DFT results

r2SCAN+D3(BJ) gives a neutral Ag-on-Pd antisite defect (site 2 of 4) in NbPd<sub>9</sub>Ag<sub>2</sub> (P4/mmm, tetragonal) (24-site supercell) a density of states within about 0.4 eV of the Fermi level of 0.676 states/eV per atom.